Ga2NbTa2 (No. 127) / r2SCAN meta-GGA / electronic DOS in a window of about ±0.2 eV centered on the Fermi energy: 0.316 states/eV per atom / Hill shear modulus: 113.9 GPa / E_VRH: 285.5 GPa / elastic stiffness constant C11: 329.9 GPa / elastic stiffness constant C12: 126.3 GPa / elastic stiffness constant C13: 133.3 GPa
FeO3Pt (No. 148) / DFT-LDA (remark: not the ground state) / electronic DOS in a window of about ±0.2 eV centered on the Fermi energy: 0.923 states/eV per atom / largest atomic spin magnetic moment: 3.418 μB
CdCu7 (No. 225), at 20 GPa / LAK / electronic DOS in a window of about ±0.2 eV centered on the Fermi energy: 0.277 states/eV per atom
B3C2Gd2 (No. 65), +1.5% uniaxial strain along [001], other dimensions held / r2SCAN meta-GGA / electronic DOS in a window of about ±0.2 eV centered on the Fermi energy: 0.258 states/eV per atom / spin polarization around the Fermi energy: 4.79 % / largest atomic spin magnetic moment: 6.846 μB
TiIrGa (P63/mmc) / rSCAN / electronic DOS in a window of about ±0.2 eV centered on the Fermi energy: 0.555 states/eV per atom
InMgNiPt (No. 216), at 2 GPa / revTPSS / electronic DOS in a window of about ±0.2 eV centered on the Fermi energy: 0.512 states/eV per atom / avg. Fermi velocity vF: 6.691 10⁵ m/s
As3Ga2In3N2 (No. 8) / r2SCAN meta-GGA / electronic DOS in a window of about ±0.2 eV centered on the Fermi energy: 0.050 states/eV per atom
CdCu2PbS3Se (No. 1) / r2SCAN meta-GGA / electronic DOS in a window of about ±0.2 eV centered on the Fermi energy: 0.292 states/eV per atom
Mn3Fe2Co2 (Fmmm), +2.4% uniaxial strain along [001], other dimensions held / r2SCAN meta-GGA / electronic DOS in a window of about ±0.2 eV centered on the Fermi energy: 0.620 states/eV per atom / spin polarization around the Fermi energy: -51.87 % / largest atomic spin magnetic moment: 3.726 μB / energy relative to the unstrained structure: 5.872 meV atom⁻¹ / uniaxial stress (tension positive): 6.036 GPa
Hg2S3Sn2Te (No. 99) / PBEsol+D3(BJ) / electronic DOS in a window of about ±0.2 eV centered on the Fermi energy: 0.334 states/eV per atom
GeRh2SiSr2 (No. 99), -3% biaxial strain in the (001) plane, other dimensions held / MS2 / electronic DOS in a window of about ±0.2 eV centered on the Fermi energy: 0.498 states/eV per atom
As2Se5 (diarsenic pentaselenide) (No. 12) / r2SCAN+D3(BJ) / electronic DOS in a window of about ±0.2 eV centered on the Fermi energy: 0.045 states/eV per atom
TiMoSe2Te2 (P3m1), +2.4% biaxial strain in the (0001) plane / r2SCAN+rVV10 (remark: doubtful: the average over energy may be far from the value at the Fermi level itself, and can even change the other way) / electronic DOS in a window of about ±0.2 eV centered on the Fermi energy: 0.310 states/eV per atom
Cd3HgS2Se2 (R-3m) / GGA-PBEsol / electronic DOS in a window of about ±0.2 eV centered on the Fermi energy: 0.332 states/eV per atom
Cd2Mg2Sr (No. 139) / MS-PBEl / electronic DOS in a window of about ±0.2 eV centered on the Fermi energy: 0.578 states/eV per atom
Ag3InSe2 (No. 155) / GGA-PBEsol / electronic DOS in a window of about ±0.2 eV centered on the Fermi energy: 0.140 states/eV per atom
As2Ga2PSb (No. 44), on the lattice of Ga2AlPAs2 / rSCAN / electronic DOS in a window of about ±0.2 eV centered on the Fermi energy: 0.358 states/eV per atom
Hf3Ti3Ir2 (R32) / HSE06 hybrid DFT / electronic DOS in a window of about ±0.2 eV centered on the Fermi energy: 0.812 states/eV per atom
1T-NbTe2 (P-3m1), -2.4% uniaxial strain along [11-20] / r2SCAN+D3(BJ) / electronic DOS in a window of about ±0.2 eV centered on the Fermi energy: 0.619 states/eV per atom / avg. Fermi velocity vF: 4.676 10⁵ m/s / energy relative to the unstrained structure: 4.684 meV atom⁻¹ / uniaxial stress (tension positive): -2.393 GPa
PtSc3 (No. 63) / r2SCAN meta-GGA / electronic DOS in a window of about ±0.2 eV centered on the Fermi energy: 1.302 states/eV per atom
Pb2SnTe4Zn (No. 123), at 2 GPa / r2SCAN meta-GGA / electronic DOS in a window of about ±0.2 eV centered on the Fermi energy: 0.158 states/eV per atom
Bi2CdGe2 (No. 139), on the lattice of Sn2CdBi2 / r2SCAN meta-GGA / electronic DOS in a window of about ±0.2 eV centered on the Fermi energy: 0.539 states/eV per atom
Nb5Pb (No. 65), +1% biaxial strain in the (010) plane, other dimensions held / r2SCAN+SOC / electronic DOS in a window of about ±0.2 eV centered on the Fermi energy: 0.795 states/eV per atom
Ga3Ir2Mg2 (No. 12), +2.4% biaxial strain in the (001) plane / TPSS / electronic DOS in a window of about ±0.2 eV centered on the Fermi energy: 0.395 states/eV per atom